- HfAg₂Cs₂Se₃S [P1]: DFT-r2SCAN formation energy -1.19 eV/atom
- GaInTe₃ [Cmc2₁], uniaxial strain ∥ [100]: +3%: rVV10 lowest optical phonon at the zone centre (negative if imaginary) 21.63 cm⁻¹
- ZrSn3S7Se [P3m1]: rVV10 formation energy -0.77 eV/atom
- ZrHfSr₂P₄ [P2/m]: DFT-r2SCAN elastic Debye temperature 382.1 K
- Ir₂CoTa [I4̄m2]: rev-vdW-DF2 volume 14.1 Å³/atom
- YKFr₂I₆ [Fm3̄m]: DFT-PBEsol volume 48.9 Å³/atom
- Nb₂SrBa₂O₈ [R3̄m]: r2SCAN+D3(BJ) mean electronic relative permittivity 3.521, long-wavelength refractive index (mean over directions) 1.876, birefringence (extraordinary less ordinary index) 0.046
- ordered GaAs₀.₅Sb₀.₅ [P3m1], under an applied pressure of 2 GPa: GAM lowest optical phonon at the zone centre (negative if imaginary) 39.91 cm⁻¹
- Na2LiAsSe4 [I-4]: DFT (LDA) (remark: without LO-TO splitting) highest zone-center phonon 395 cm-1
- LiNaK₂Se₂ [P4̄m2]: DFT-PBEsol calculated band gap 2.30 eV
- ZrAsSe [Immm]: DFT-HSE06 calculated band gap 0.00 eV
- Ag₆AsPS₈ [Pm], uniaxial strain ∥ [100]: -1.6%: DFT-r2SCAN lowest optical phonon at the zone centre (negative if imaginary) 23.03 cm⁻¹
- InTi₂Hf₃ [Cmmm]: DFT-PBEsol bulk modulus 111 GPa
- MgYZn2In [F222]: rMS-RPBEl volume 21.1 Å³/atom
- AlGa₄ScAs₆ [P3m1]: PET-OMAD-S (machine-learned potential) formation energy -0.40 eV/atom
- PdLa₂Si₃ [Pmm2], biaxially strained by +1% in the (001) plane: DFT-r2SCAN (remark: without LO-TO splitting) highest zone-center phonon 395 cm-1
- RhCdTlBr₆ [P312]: DFT-HSE06 density 4.948 g/cm³, mean distance to the nearest neighbour 2.618 Å, lattice constant a 6.890 Å, lattice constant c 7.338 Å, mean distance from the Br site to its 2 nearest neighbours 2.636 Å
- MgCdZnTe3 [P1]: DD-r2SCANH calculated band gap 2.82 eV
- Al₂SrSi₂O₈ [P3̄]: DFT-r2SCAN (remark: without LO-TO splitting) highest zone-center phonon 1184 cm-1
- AgNa₃Br₃I [Cm]: DFT-PBEsol shear modulus (Hill average) 2.03 GPa, Young's modulus (Hill average) 5.86 GPa, highest zone-centre vibration of the computed cell 173.3 cm⁻¹, energy of mixing from Ag4Br3I and Na4Br3I in the I-42m structure 0.767 meV/atom, Poisson's ratio (Hill average) 0.440, longitudinal speed of sound in a polycrystal 2.428 km/s
- K₂Se [Pnma]: DFT-PBEsol static dielectric constant 9.2
- Zn₂SrCs₂Se₃S [Cm]: DFT-r2SCAN static dielectric constant 9.8
- PtTa [P4/nmm]: DFT (LDA) volume 16.2 Å³/atom
- NbLuSe₄ [P2/c]: PBEsol+DMFT largest lasting moment of a d shell in the paramagnet 0.055 μB, largest instantaneous moment of a d shell 1.659 μB